DFT results

According to r2SCAN+rVV10, ZnTe (F-43m) has a mean Bader atomic volume of zinc of 16.8 Å3 and a mean Bader atomic volume of tellurium of 39.4 Å3.

At the r2SCAN+rVV10 level, DyHCl$_2$ (P6$_3$/mmc, hexagonal) shows an in-plane (ab) electron effective mass of 1.0 m₀ and a m$_e$*[001] of 3.6 m₀.